compound  space group  theory  density of states within about 0.4 eV of the Fermi level [states/eV per atom]
LaPd₄Ga  Cmmm, no. 65  r2SCAN+SOC  0.333